Q: What does PET-OMat-S (machine-learned potential) give for the gallium aluminum antimonide GaAlSb<sub>2</sub> (space group P3m1)?
A: The atomic volume is 30.2 Å^3/atom.